{"compound": "fluorinated monoclinic HfO2(-111), with 18.3 F per nm²", "system": "surface Hf atom (bonded to 3 O and 4 F, and to N of the adsorbate; 2.1 Å below the adsorbate-free surface's top heavy atom) beside intact adsorbed NH3, coverage 0.76 per nm²", "method": "r2SCAN ΔSCF on r2SCAN+rVV10 geometries", "remark": "its lab check passed, but had no case like this; the surface is metastable, as it has a lower form; its calibration, in a metal, may not carry over; a bond of the surface opens; less sure for a transition metal in a compound", "core-level Hf 4f7/2 binding energy (from the vacuum level of the adsorbate-free surface, calibrated to one measured line) [eV]": 24.83}